Calculated properties

- hexagonal ZnLaGe in P6_3/mmc: WC incompressibility 81 GPa
- Ru3RhCo6 in P3m1: MACE-MPA-0 (machine-learned potential) incompressibility 226 GPa
- tetragonal TaHfNa2O6 in P4/mmm: MACE-MPA-0 (machine-learned potential) incompressibility 157 GPa
- trigonal Sn2PdPt3Y2 in P3m1, with the lattice vectors of Y2Pt3PdGa2: PBEsol incompressibility 198 GPa
- rhombohedral TiNBr in R-3m: MACE-MPA-0+D3(BJ) (machine-learned potential) incompressibility 51 GPa
- hexagonal BaHOBr in P6_3mc, with the lattice vectors of SrHOBr: MACE-MPA-0 (machine-learned potential) incompressibility 52 GPa
- monoclinic Pb2LiKS3 in Cm: PBEsol incompressibility 11 GPa
- trigonal ZnHgCdS3 in P3m1: PBEsol incompressibility 65 GPa
- tetragonal B2PN in I-42d: HSE06 incompressibility 253 GPa
- orthorhombic Hg4MgSeTe4 in Imm2: PET-OMAD-S (machine-learned potential) incompressibility 41 GPa
- tetragonal Sn2InAu12 in I4/m: PET-OMAD-S (machine-learned potential) incompressibility 131 GPa
- Au2CuSb in P4/mmm: PET-MAD-S 1.6 (machine-learned potential) incompressibility 108 GPa
- orthorhombic PdSiTe in Pca2_1: PBEsol incompressibility 113 GPa
- monoclinic W2NbTa2Si4 in C2/m: PET-OMAD-S (machine-learned potential) incompressibility 182 GPa
- Ta2GeSeTe in P3m1: r2SCAN+D3(BJ) incompressibility 54 GPa
- cubic GaCu4Zr in F-43m: r2SCAN incompressibility 146 GPa